Computed values

[r2SCAN ΔSCF on r2SCAN+rVV10 geometries] bare Co(0001), surface Co atom (bonded to 9 Co, and to C of the adsorbate; 0.1 Å above the adsorbate-free surface's top heavy atom) beside intact adsorbed Pt(MeCp)Me3, coverage 1.19 per nm² (remark: its lab check passed, but had no case like this; its calibration, in a metal, may not carry over; at best metastable, as a reacted form is lower; about the mean of a spin-split line): binding energy of the Co 2p3/2 photoemission line (zero at the Fermi level, calibrated using one measured line) = 778.32 eV